formula & symmetry & functional & result \\
\hline
Mn2Fe3Pt3Ni4 & Pm & DFT (PBEsol) & density 12.44 g/cm^3; mean nearest-neighbour (NN) spacing 2.530 angstrom; lattice constant a 5.174 angstrom; cell parameter along the b axis 3.638 angstrom; c-axis lattice parameter 8.203 angstrom; cell angle beta (conventional cell) 108.4 degrees \\
InGa$_{3}$B$_{2}$P$_{6}$ & P3m1 & r2SCANh & calculated largest gap near E$_{F}$ 0.936 eV; calculated HOMO-LUMO energy gap ΔE$_{HL}$ 0.936 eV \\